First-principles data

With r²SCAN, we obtain for Tl3AuTeO5 (space group P-1) a ρ of 9.50 g cm⁻³ and a cohesive energy per atom of 3.44 eV per atom.
Calculations on tetragonal LiGeBO4 (space group I-4, No. 82) with PBE yield a formation energy from the elements of -2.08 eV per atom.
With r2SCAN+rVV10, we obtain for monoclinic SbAsS3 (space group P21/c, No. 14) a V/N of 25.1 Å³ per atom.
With r2SCAN, harmonic, we obtain for tetragonal KBaRuH7 (space group P-421m, No. 113) a lowest zone-centre optical mode frequency calculated with r2SCAN (negative if imaginary) of 59 cm^-1, a largest vibrational wavenumber at the Brillouin-zone centre (r2SCAN, LO shift omitted) of 2094 cm^-1, a lowest phonon frequency at cell-doubling wave vectors from r2SCAN (negative values denote imaginary modes) of 23 cm^-1, a softest unstable phonon frequency calculated with the r2SCAN functional (negative, or 0 if there is none) of 0 cm^-1, a maximum phonon wavenumber at the r2SCAN level of 2096 cm^-1 and an average phonon frequency (r2SCAN) of 759 cm^-1.
With r2SCAN+U, we obtain for CsFeO3 (space group P63/mmc) a formation energy from the elements of -1.35 eV per atom.
Experiment gives SnS (α, orthorhombic) a smallest direct gap of 1.3 eV. Calculations on orthorhombic SnS (space group Cmc21, No. 36) with HSE06 yield a calculated Eg (direct) of 1.58 eV.
Calculations on tetragonal Hf2FeCo3Si4 (space group P-4m2, No. 115) with r²SCAN yield a calculated bandgap of 0.00 eV.
With r²SCAN, we obtain for tetragonal CsK4CuO3 (space group P4/mmm, No. 123) (non-spin-polarized) a ρ of 3.31 g cm⁻³.
With r²SCAN, we obtain for ScCoH3 (space group Cmcm) a G of 80 GPa and a modulus of elasticity of 197 GPa.
Calculations on hexagonal ZrMn6Sn4As2 (space group P6/mmm, No. 191) with r²SCAN yield a V/N of 18.4 Å³ per atom.
Calculations on Li5Sn2 (space group R-3m) with the RPA on formation and cohesion (on PBEsol's orbitals) yield a cohesive energy in the random-phase approximation of 2.37 eV per atom.
Measurements on HfIrSi (C37 (Co2Si type), Pnma) find a band gap of 0 eV (a metal, no gap). Calculations on hexagonal HfIrSi (space group P-62m, No. 189) (compare: structure) with PBE yield a PBE band gap of 0.00 eV.